Crystal; Space group; Case; Method; Calculated energy gap [eV]
CuSrAs; P-6m2; -; vdW-DF2; 0.0
Mn3TaTi2(110) surface; P4/mmm; 6.3 Å film; PBEsol+DMFT; 0.0